- amorphous In-Ga-Zn oxide (In:Ga:Zn = 2:1:2), O atom (of a hydroxyl; neighbours Zn at 1.96 Å (which has 4 O), Zn at 2.01 Å (4 O), In at 2.28 Å (6 O); H at 0.981 Å; 0.98 Å from the defect) at interstitial H (charge +1; as a hydroxyl; nearest metals Zn at 2.5 Å, Zn at 2.5 Å, Ga at 2.5 Å, In at 2.7 Å and In at 3.2 Å): LAK on r²SCAN geometries (remark: such values missed their lab check; a learned potential made the glass) NQCC C_Q for ¹⁷O -5.95 MHz, quadrupole asymmetry parameter η 0.18
- dissociation of adsorbed Ru(acac)2(CO)2 into Ru(acac)(CO)2* and acac* on ruthenium(10-15) bearing a CH3 precoverage of 4.1 nm⁻², 1.69 nm² cell, acac: acetylacetonate: harmonic transition-state theory on rev-vdW-DF2 (remark: this method missed its lab check on clean surfaces' barriers; DFT didn't follow the whole path; may be too fast, as any rise to the separated fragments isn't counted) log10 of the rate constant of the forward reaction in s⁻¹ at 200 °C 5.3, log10 of the rate constant of the forward reaction in s⁻¹ at 300 °C 6.5, log10 of the rate constant of the forward reaction in s⁻¹ at 400 °C 7.3
- clean GaAs(110) surface, reaction SiH4(g) → SiH3* + H* (dissociative adsorption; SiH3 goes to the As atom and H to the Ga atom) at two top atoms that face each other across a trough (bare Ga and bare As), surface cell area 1.35 nm²: transition-state theory on r²SCAN+rVV10 (remark: this method missed its lab check on barriers) log10 r (r in s⁻¹ per free site), from the gas phase at 1 Torr and 400 °C 0.0, log10 r (r in s⁻¹ per free site), from the gas phase at 1 Torr and 550 °C 0.4, log10 r (r in s⁻¹ per free site), from the gas phase at 1 Torr and 700 °C 0.7, log10 of the rate constant in s⁻¹ from the adsorbed state at 400 °C 7.0, log10 of the rate constant in s⁻¹ from the adsorbed state at 550 °C 7.7, log10 of the rate constant in s⁻¹ from the adsorbed state at 700 °C 8.2
- nitrided SiO2 on the polar faces of 4H-SiC, O atom (bonded to 2 Si at 1.61 to 1.68 Å with an angle of 125°; 2.5 Å from the defect's centre; 0.9 Å into the amorphous SiO2 from the interface at the Si face (0001) of 4H-SiC) at an O vacancy with added H (charge +1; 0.8 Å into the amorphous SiO2 from the interface at the Si face (0001) of 4H-SiC) in a stack: r²SCAN ΔSCF on HSE06 geometries (remark: atoms' shifts narrowly missed their lab check; one small model of the interface; a lower structure may be missing) O 1s core-level shift (CLS) referenced to the same atom in the defect-free cell 1.03 eV